First-principles data

formula & symmetry & system & functional & remark & result \\
\hline
Al$_2$NP & R3m, no. 160 & - & HSE06+D3(BJ) & - & theoretical widest gap near the Fermi level 0.232 eV; theoretical gap between filled and empty levels 0.232 eV \\
Cu$_2$Zn intermetallic & C2/m, no. 12 & (100) surface plane, film 7.9 angstroms in thickness & PET-MAD-S 1.6 (machine-learned potential) & - & surface energy 1.61 J/m2 \\
NiMn intermetallic & R$\bar{3}$m, no. 166 & - & PBEsol & doubtful & formation energy 0.06 eV/atom \\
BiSb3Se2Te4 & Cm & sheet, 2 layers & PBE+D3(BJ) & - & cleavage energy 0.45 J/m2 \\
alpha-beryllium iodide & - & B substitutional on Be, doped with 10% boron & PBE+D3(BJ) & - & lattice constant a 5.908 Å; lattice constant b 11.22 Å; lattice constant c 5.975 Å; mean distance from the doped site to its 4 nearest neighbours 2.394 Å; change in volume per atom -0.144 % \\
HfTa$_2$Nb$_2$C$_5$ (hafnium tantalum niobium carbide) & Cm, no. 8 & (010) surface plane, film 4.5 angstroms in thickness & PBE & - & density of states within about 0.2 eV of the Fermi level 0.333 states/eV per atom \\
In2SeS & Pmn21 & neutral Se-on-In antisite (next to 1 In and 3 S), 32-atom cell, from the pure elements & PBEsol & - & formation energy 2.26 eV \\
Ag$_2$CuSn intermetallic & Pmn2$_1$, no. 31 & (100) surface plane, film 9.2 angstroms in thickness & PBEsol & - & work function 4.61 eV \\
Al$_4$In$_2$As$_5$P & Cm, no. 8 & - & MS2 & doubtful: it includes the strain energy of another functional's geometry & energy of mixing from In6As5P and Al6As5P in the Cm structure 4.578 meV/atom \\
Hf2TiS6 & C2/m & - & PBE+D3(BJ) & - & hole mass (harmonic mean over directions) 0.565 m_e \\
CsCl-type LuAu(110) slab & - & film 9.8 angstroms in thickness & r2SCAN & - & surface energy 1.16 J/m2 \\
Mo$_6$SbS$_8$ & R$\bar{3}$, no. 148 & neutral S monovacancy (next to 4 Mo), calculated in a cell of 30 atoms & PBEsol & - & density of states within about 0.4 eV of the Fermi level 0.460 states/eV per atom \\
SnGeSi$_2$O$_8$ & P1, no. 1 & - & PBE & - & energy of mixing from GeSiO4 and SnSiO4 in the C2 structure -5.638 meV/atom; highest zone-centre vibration of the computed cell 1054 cm⁻¹ \\
HgZnSeTe & Cm & - & PET-MAD-S 1.6 (machine-learned potential) & - & volume 28.9 Å³/atom \\
MoWO$_6$ (molybdenum tungsten oxide) & Amm2, no. 38 & - & r2SCAN & - & bulk modulus 130 GPa \\
ZrTiSi$_4$ (zirconium titanium silicide) & P2/c, no. 13 & - & PBEsol & - & volume 15.1 Å³/atom \\